Calculated properties

Q: What does HSE06 give for Ac1 P1 Te1 (P21/m)?
A: The formation enthalpy is -1.41 eV per atom.

Task: estimate the r²SCAN result for Hf1 P2 S6 (Fdd2).
Answer: formation enthalpy -0.80 eV per atom

Task: estimate the r2SCAN+rVV10 result for elpasolite Rb2NaHoF6.
Answer: formation enthalpy -3.65 eV per atom

Q: What does r²SCAN give for Ga1 Ge1 La1 Ni2 (I4mm)?
A: The formation enthalpy is -0.63 eV per atom.

Task: estimate the r2SCAN+U result for F6 Fe1 Hg3 (R-3).
Answer: formation enthalpy -1.78 eV per atom

Task: estimate the PBE result for vanadium(III) oxide bromide (VOBr) (I4/m).
Answer: formation enthalpy -1.58 eV per atom

Task: estimate the r²SCAN result for Ba1 Cd2 (P63/mmc).
Answer: formation enthalpy -0.34 eV per atom

When P (red) is measured, the formation enthalpy is -18.4 kJ/mol (298 K).
Task: estimate the optB86b-vdW result for simple cubic elemental phosphorus.
Answer: formation enthalpy 0.07 eV per atom

Task: estimate the r²SCAN result for Ho1 Rh1 Si1 (I41md).
Answer: formation enthalpy -1.04 eV per atom

Q: What does r²SCAN give for Lu1 Mn5 Sb6 (R-3)?
A: The formation enthalpy is -0.33 eV per atom.

Q: What does r²SCAN give for Gd1 H1 Pd3 (P4mm)?
A: The formation enthalpy is -0.66 eV per atom.

Task: estimate the r²SCAN result for As2 Cs2 Ni1 (Pnma).
Answer: formation enthalpy -0.53 eV per atom